DFT results

monoclinic ZrO2 [P21/c], Mg_{Zr}–Mg_{Zr} pair, in its lowest form at each charge by DD-r2SCAN (remark: not checked against measurements) -> lowest eigenvalue of the elastic dipole tensor in charge state -2, with the Fermi level at the VBM (positive for lattice expansion) -9.2 eV, intermediate principal value of the force dipole tensor (elastic dipole, positive for dilation of the crystal) in the -2 charge state, E_F at the valence band top -2.5 eV, maximum eigenvalue of the elastic dipole tensor P_ij for q = -2 and E_F = E_VBM (positive = expansive) 7.5 eV
AlN, Ti_{Al}–Ge_{Al} pair, in its lowest form at each charge by DFT-r2SCAN (remark: not checked against measurements) -> lowest eigenvalue of the elastic dipole tensor in charge state -1, with the Fermi level at the VBM (positive for lattice expansion) 6.6 eV, intermediate principal value of the force dipole tensor (elastic dipole, positive for dilation of the crystal) in the -1 charge state, E_F at the valence band top 17.2 eV, maximum eigenvalue of the elastic dipole tensor P_ij for q = -1 and E_F = E_VBM (positive = expansive) 21.1 eV
α-quartz SiO2 [P3221], Mg_{Si}–C_{O} pair, in its lowest form at each charge by DD-r2SCAN (remark: the spin is unsure; the supercell may bias an open shell's anisotropy; not checked against measurements) -> lowest eigenvalue of the elastic dipole tensor in charge state 0 (positive for lattice expansion) -15.7 eV, second-largest principal component of the elastic dipole tensor for charge state 0 (positive if the defect expands the lattice) 0.4 eV, largest eigenvalue of the defect force-dipole tensor at charge 0 (positive when the defect expands the lattice) 13.0 eV
sapphire (Al2O3), Ca_{Al}–C_{O} pair, in its lowest form at each charge by DFT-r2SCAN (remark: not checked against measurements) -> lowest eigenvalue of the elastic dipole tensor in charge state +1, with the Fermi level at the VBM (positive for lattice expansion) 20.6 eV, intermediate principal value of the force dipole tensor (elastic dipole, positive for dilation of the crystal) in the +1 charge state, E_F at the valence band top 25.5 eV, maximum eigenvalue of the elastic dipole tensor P_ij for q = +1 and E_F = E_VBM (positive = expansive) 41.6 eV
4H-SiC [P63mc], C_{i}–B_{Si} pair, in its lowest form at each charge by DFT-HSE06 (remark: not checked against measurements) -> lowest eigenvalue of the elastic dipole tensor in charge state -1, with the Fermi level at the VBM (positive for lattice expansion) -11.4 eV, intermediate principal value of the force dipole tensor (elastic dipole, positive for dilation of the crystal) in the -1 charge state, E_F at the valence band top -1.3 eV, maximum eigenvalue of the elastic dipole tensor P_ij for q = -1 and E_F = E_VBM (positive = expansive) 21.1 eV
fluorite CaF2, V_{F}–Na_{Ca} pair, in its lowest form at each charge by DD-r2SCAN (remark: the supercell may bias an open shell's anisotropy; not checked against measurements) -> lowest eigenvalue of the elastic dipole tensor in charge state +1, with the Fermi level at the VBM (positive for lattice expansion) -2.5 eV, intermediate principal value of the force dipole tensor (elastic dipole, positive for dilation of the crystal) in the +1 charge state, E_F at the valence band top 1.9 eV, maximum eigenvalue of the elastic dipole tensor P_ij for q = +1 and E_F = E_VBM (positive = expansive) 2.0 eV
GaN, Li_{Ga}–Ge_{Ga} pair, in its lowest form at each charge by DFT-r2SCAN (remark: not checked against measurements) -> lowest eigenvalue of the elastic dipole tensor in charge state 0 (positive for lattice expansion) -2.4 eV, second-largest principal component of the elastic dipole tensor for charge state 0 (positive if the defect expands the lattice) 1.9 eV, largest eigenvalue of the defect force-dipole tensor at charge 0 (positive when the defect expands the lattice) 2.1 eV
zinc-blende InP [F-43m], C on P's site next to P on In's site, in its lowest form at each charge by DD-r2SCAN -> lowest eigenvalue of the elastic dipole tensor in charge state -1, with the Fermi level at the VBM (positive for lattice expansion) -12.2 eV, intermediate principal value of the force dipole tensor (elastic dipole, positive for dilation of the crystal) in the -1 charge state, E_F at the valence band top -11.6 eV, maximum eigenvalue of the elastic dipole tensor P_ij for q = -1 and E_F = E_VBM (positive = expansive) -11.6 eV
Si2N2O [Cmc21], V_{O}–Al_{Si} pair, in its lowest form at each charge by DD-r2SCAN (remark: not checked against measurements) -> lowest eigenvalue of the elastic dipole tensor in charge state +1, with the Fermi level at the VBM (positive for lattice expansion) -1.1 eV, intermediate principal value of the force dipole tensor (elastic dipole, positive for dilation of the crystal) in the +1 charge state, E_F at the valence band top 9.8 eV, maximum eigenvalue of the elastic dipole tensor P_ij for q = +1 and E_F = E_VBM (positive = expansive) 12.0 eV
ZnO, Zn_{i}–N_{O} pair, in its lowest form at each charge by DD-r2SCAN (remark: not checked against measurements) -> lowest eigenvalue of the elastic dipole tensor in charge state +2, with the Fermi level at the VBM (positive for lattice expansion) 13.3 eV, intermediate principal value of the force dipole tensor (elastic dipole, positive for dilation of the crystal) in the +2 charge state, E_F at the valence band top 16.8 eV, maximum eigenvalue of the elastic dipole tensor P_ij for q = +2 and E_F = E_VBM (positive = expansive) 18.5 eV
C [Fd-3m], Pt_{C}, in its lowest form at each charge by DFT-HSE06 (remark: the spin is unsure) -> lowest eigenvalue of the elastic dipole tensor in charge state 0 (positive for lattice expansion) 29.4 eV, second-largest principal component of the elastic dipole tensor for charge state 0 (positive if the defect expands the lattice) 30.1 eV, largest eigenvalue of the defect force-dipole tensor at charge 0 (positive when the defect expands the lattice) 65.3 eV
GaP, V_{Ga}–Te_{P} pair, in its lowest form at each charge by DD-r2SCAN (remark: not checked against measurements) -> lowest eigenvalue of the elastic dipole tensor in charge state -2, with the Fermi level at the VBM (positive for lattice expansion) -2.3 eV, intermediate principal value of the force dipole tensor (elastic dipole, positive for dilation of the crystal) in the -2 charge state, E_F at the valence band top 1.0 eV, maximum eigenvalue of the elastic dipole tensor P_ij for q = -2 and E_F = E_VBM (positive = expansive) 1.0 eV
Ge, N_{Ge}–As_{Ge} pair, in its lowest form at each charge by DD-r2SCAN -> lowest eigenvalue of the elastic dipole tensor in charge state 0 (positive for lattice expansion) -15.7 eV, second-largest principal component of the elastic dipole tensor for charge state 0 (positive if the defect expands the lattice) -15.7 eV, largest eigenvalue of the defect force-dipole tensor at charge 0 (positive when the defect expands the lattice) 5.6 eV
cubic Sc2O3, V_{Sc}–Al_{Sc} pair, in the lowest form on its migration path by DFT-PBEsol (remark: a rival form or path lies close; the pair may not be bound; not checked against measurements) -> lowest eigenvalue of the elastic dipole tensor in charge state -3, with the Fermi level at the VBM (positive for lattice expansion) 0.4 eV, intermediate principal value of the force dipole tensor (elastic dipole, positive for dilation of the crystal) in the -3 charge state, E_F at the valence band top 1.6 eV, maximum eigenvalue of the elastic dipole tensor P_ij for q = -3 and E_F = E_VBM (positive = expansive) 6.5 eV
HfSiO4 [I41/amd], B on Si's site next to Si on Hf's site, in its lowest form at each charge by DD-r2SCAN (remark: the pair may not be bound; not checked against measurements) -> lowest eigenvalue of the elastic dipole tensor in charge state -3, with the Fermi level at the VBM (positive for lattice expansion) 4.4 eV, intermediate principal value of the force dipole tensor (elastic dipole, positive for dilation of the crystal) in the -3 charge state, E_F at the valence band top 10.6 eV, maximum eigenvalue of the elastic dipole tensor P_ij for q = -3 and E_F = E_VBM (positive = expansive) 12.3 eV
monoclinic HfO2 [P21/c], Sr_{Hf}–Ba_{Hf} pair, in its lowest form at each charge by DFT-HSE06 (remark: not checked against measurements) -> lowest eigenvalue of the elastic dipole tensor in charge state -2, with the Fermi level at the VBM (positive for lattice expansion) 24.1 eV, intermediate principal value of the force dipole tensor (elastic dipole, positive for dilation of the crystal) in the -2 charge state, E_F at the valence band top 36.3 eV, maximum eigenvalue of the elastic dipole tensor P_ij for q = -2 and E_F = E_VBM (positive = expansive) 57.7 eV
rhombohedral LaAlO3 [R-3c], Sc_{Al}, in its lowest form at each charge by HSEsol (remark: rough, as the host's stress is far from linear; not checked against measurements) -> lowest eigenvalue of the elastic dipole tensor in charge state 0 (positive for lattice expansion) 14.5 eV, second-largest principal component of the elastic dipole tensor for charge state 0 (positive if the defect expands the lattice) 16.8 eV, largest eigenvalue of the defect force-dipole tensor at charge 0 (positive when the defect expands the lattice) 16.8 eV
zinc-blende ZnS [F-43m], Sc on Zn's site, in its lowest form at each charge by DFT-HSE06 (remark: not checked against measurements) -> lowest eigenvalue of the elastic dipole tensor in charge state 0 (positive for lattice expansion) 5.2 eV, second-largest principal component of the elastic dipole tensor for charge state 0 (positive if the defect expands the lattice) 5.2 eV, largest eigenvalue of the defect force-dipole tensor at charge 0 (positive when the defect expands the lattice) 6.3 eV
cubic Y2O3 [Ia-3], Zr_{Y}–Ca_{Y} pair, in its lowest form at each charge by DFT-HSE06 (remark: the supercell may bias an open shell's anisotropy; not checked against measurements) -> lowest eigenvalue of the elastic dipole tensor in charge state +1, with the Fermi level at the VBM (positive for lattice expansion) -5.8 eV, intermediate principal value of the force dipole tensor (elastic dipole, positive for dilation of the crystal) in the +1 charge state, E_F at the valence band top -3.0 eV, maximum eigenvalue of the elastic dipole tensor P_ij for q = +1 and E_F = E_VBM (positive = expansive) -1.8 eV
hexagonal La2O3 [P-3m1], Ge_{La}–Al_{La} pair, in its lowest form at each charge by DFT-HSE06 (remark: depends on the cell's size; not checked against measurements) -> lowest eigenvalue of the elastic dipole tensor in charge state -3, with the Fermi level at the VBM (positive for lattice expansion) 3.3 eV, intermediate principal value of the force dipole tensor (elastic dipole, positive for dilation of the crystal) in the -3 charge state, E_F at the valence band top 13.2 eV, maximum eigenvalue of the elastic dipole tensor P_ij for q = -3 and E_F = E_VBM (positive = expansive) 13.7 eV
W, V_{W}–Zr_{W} pair, in the lowest form on its migration path by RPBE (remark: the same calculation in PBEsol missed its lab check) -> lowest principal elastic dipole moment (positive sign: defect expands the lattice) -5.4 eV, middle principal value of the elastic dipole tensor P_ij (positive = expands the crystal) 0.9 eV, P_1 (elastic dipole principal values ordered P_1 ≥ P_2 ≥ P_3, positive for dilatation of the crystal) 0.9 eV
beta-Ga2O3, Hf_{Ga}–Fe_{Ga} pair, in its lowest form at each charge by DD-r2SCAN (remark: the supercell may bias an open shell's anisotropy; not checked against measurements) -> lowest eigenvalue of the elastic dipole tensor in charge state 0 (positive for lattice expansion) 14.4 eV, second-largest principal component of the elastic dipole tensor for charge state 0 (positive if the defect expands the lattice) 16.1 eV, largest eigenvalue of the defect force-dipole tensor at charge 0 (positive when the defect expands the lattice) 17.2 eV
Si, Fe_{i}–Au_{Si} pair, in its lowest form at each charge by DFT-r2SCAN (remark: the spin is unsure) -> lowest eigenvalue of the elastic dipole tensor in charge state 0 (positive for lattice expansion) -3.1 eV, second-largest principal component of the elastic dipole tensor for charge state 0 (positive if the defect expands the lattice) 6.1 eV, largest eigenvalue of the defect force-dipole tensor at charge 0 (positive when the defect expands the lattice) 7.9 eV
GaAs, Ga_{As}–Cu_{Ga} pair, in its lowest form at each charge by HSEsol -> lowest eigenvalue of the elastic dipole tensor in charge state -1, with the Fermi level at the VBM (positive for lattice expansion) -8.7 eV, intermediate principal value of the force dipole tensor (elastic dipole, positive for dilation of the crystal) in the -1 charge state, E_F at the valence band top 0.5 eV, maximum eigenvalue of the elastic dipole tensor P_ij for q = -1 and E_F = E_VBM (positive = expansive) 5.9 eV
zinc-blende AlAs [F-43m], interstitial Br, in the lowest form on its migration path by DFT-PBEsol (remark: not checked against measurements) -> lowest eigenvalue of the elastic dipole tensor in charge state +1, with the Fermi level at the VBM (positive for lattice expansion) 5.8 eV, intermediate principal value of the force dipole tensor (elastic dipole, positive for dilation of the crystal) in the +1 charge state, E_F at the valence band top 7.0 eV, maximum eigenvalue of the elastic dipole tensor P_ij for q = +1 and E_F = E_VBM (positive = expansive) 20.7 eV
β-Si3N4 [P63/m], Ge on Si's site next to P on Si's site, in its lowest form at each charge by DD-r2SCAN (remark: not checked against measurements) -> lowest eigenvalue of the elastic dipole tensor in charge state +1, with the Fermi level at the VBM (positive for lattice expansion) 0.0 eV, intermediate principal value of the force dipole tensor (elastic dipole, positive for dilation of the crystal) in the +1 charge state, E_F at the valence band top 1.2 eV, maximum eigenvalue of the elastic dipole tensor P_ij for q = +1 and E_F = E_VBM (positive = expansive) 2.9 eV
B1 ZrN, V_{Zr}–Pt_{Zr} pair, in the lowest form on its migration path by RPBE (remark: not checked against measurements) -> lowest principal elastic dipole moment (positive sign: defect expands the lattice) 5.1 eV, middle principal value of the elastic dipole tensor P_ij (positive = expands the crystal) 5.2 eV, P_1 (elastic dipole principal values ordered P_1 ≥ P_2 ≥ P_3, positive for dilatation of the crystal) 5.2 eV
anatase (TiO2), K_{i}, in the lowest form on its migration path by DFT-PBEsol (remark: not checked against measurements) -> lowest eigenvalue of the elastic dipole tensor in charge state +1, with the Fermi level at the VBM (positive for lattice expansion) 3.7 eV, intermediate principal value of the force dipole tensor (elastic dipole, positive for dilation of the crystal) in the +1 charge state, E_F at the valence band top 20.2 eV, maximum eigenvalue of the elastic dipole tensor P_ij for q = +1 and E_F = E_VBM (positive = expansive) 28.2 eV
zircon (ZrSiO4), Au_{i}, in the lowest form on its migration path by DFT-HSE06 (remark: a rival form or path lies close; not checked against measurements) -> lowest eigenvalue of the elastic dipole tensor in charge state -1, with the Fermi level at the VBM (positive for lattice expansion) 16.3 eV, intermediate principal value of the force dipole tensor (elastic dipole, positive for dilation of the crystal) in the -1 charge state, E_F at the valence band top 22.0 eV, maximum eigenvalue of the elastic dipole tensor P_ij for q = -1 and E_F = E_VBM (positive = expansive) 25.7 eV
Nb [Im-3m], Sn on Nb's site next to a vacancy of Nb, in the lowest form on its migration path by DFT-r2SCAN (remark: a rival form or path lies close; the same calculation in PBEsol missed its lab check) -> lowest principal elastic dipole moment (positive sign: defect expands the lattice) -7.6 eV, middle principal value of the elastic dipole tensor P_ij (positive = expands the crystal) -4.3 eV, P_1 (elastic dipole principal values ordered P_1 ≥ P_2 ≥ P_3, positive for dilatation of the crystal) -4.3 eV
CuAu-I ordered InGaAs2 [P-4m2], Si on In's site next to Zn on Ga's site, an ordered alloy, in its lowest form at each charge by DD-r2SCAN (remark: not checked against measurements) -> lowest eigenvalue of the elastic dipole tensor in charge state 0 (positive for lattice expansion) -7.7 eV, second-largest principal component of the elastic dipole tensor for charge state 0 (positive if the defect expands the lattice) -6.1 eV, largest eigenvalue of the defect force-dipole tensor at charge 0 (positive when the defect expands the lattice) -5.7 eV
cubic BAs, Zn on B's site, in its lowest form at each charge by DFT-HSE06 (remark: not checked against measurements) -> lowest eigenvalue of the elastic dipole tensor in charge state 0 (positive for lattice expansion) 7.9 eV, second-largest principal component of the elastic dipole tensor for charge state 0 (positive if the defect expands the lattice) 16.0 eV, largest eigenvalue of the defect force-dipole tensor at charge 0 (positive when the defect expands the lattice) 16.0 eV